First-principles data

vdW-DF3-opt2 run on defect chalcopyrite magnesium gallium selenide finished: mean electron mass = 0.16 electron masses
MACE-MPA-0 (machine-learned potential) run on IrRh3P4S4 [R3] finished: transverse speed of sound in a polycrystal = 3.786 km/s, elastic Debye temperature = 499.6 K
r2SCAN+D3(BJ)-ATM run on Sr5MgO6 [C2/m], +3% biaxial strain in the (100) plane (remark: without LO-TO splitting) finished: top optical phonon = 450 cm⁻¹
r²SCAN run on MgZn2Te3 [Cmc21] finished: computed band gap = 2.10 eV